{"compound": "melt-quenched amorphous InGaZnO₄ (quench rate 270 K/ps)", "system": "O atom (bonded to 1 In and 2 Ga; 2.51 Å from the defect) at interstitial H (charge +1; as a hydroxyl; nearest metals Ga at 2.3 Å, In at 2.5 Å, Ga at 2.5 Å, Zn at 2.6 Å and Ga at 2.7 Å)", "method": "HSE06 on r²SCAN geometries", "remark": "such values missed their lab check; a learned potential made the glass", "¹⁷O C_Q [MHz]": 5.74}